DFT results

According to LAK on r2SCAN geometries, an O atom (bonded to 2 In, 1 Ga and 1 Zn; 3.04 Å from the defect) at an O vacancy (charge 0; the missing O was bonded to 1 In and 2 Ga; nearest metals Ga at 1.7 Å, Ga at 1.8 Å, In at 2.6 Å, In at 3.2 Å and Zn at 3.5 Å) in amorphous In-Ga-Zn oxide (In:Ga:Zn = 2:3:1) (remark: such values missed their lab check; a learned potential made the glass) has a quadrupole coupling C_Q of ¹⁷O of 3.68 MHz.

At the r2SCAN molecular dynamics level, the recoil ejection of Ta from the surface of adsorbate-free Ta(100) (kick along the outward normal to the Ta atom, which has 9 Ta-Ta bonds to the surface and is outermost, 0.87 nm² cell at 0 K) (remark: not checked against measurements) shows an outward kinetic energy left to the Ta once it has escaped (estimated after a recoil of 9.841 eV) of 0.44 eV and an outward kinetic energy left to the Ta once it has escaped (estimated after a recoil of 12.82 eV) of 3.48 eV.

At the hybrid DFT (HSE06) level, Zn on Si's site next to interstitial H in diamond cubic Si in Fd-3m (in its lowest form at each charge) shows a change in formation energy at a hydrostatic volume change of -1.5% (charge 0) of 96 meV, a change in formation energy at a hydrostatic volume change of +1.5% (charge 0) of -99 meV, a change in formation energy at -1% strain under uniaxial stress along [110] in the most favourable orientation (charge 0) of -10 meV and a change in formation energy at +1% strain under uniaxial stress along [110] in the most favourable orientation (charge 0) of -73 meV.

At the r2SCAN on r2SCAN+rVV10 geometries level, a surface Al atom (bonded to 6 Al, and to C of the adsorbate; 0.6 Å above the adsorbate-free surface's top heavy atom) beside reacted GaEt3 (split into C4H10Ga (on Al) and C2H5 (on Al)) on bare Al(111) slab (coverage 0.91 per nm²) (remark: other products may be lower) shows a Bader charge of Al (ground state) of 0.98 e and a Bader charge of Al (with the core hole, counting its charge) of -0.31 e.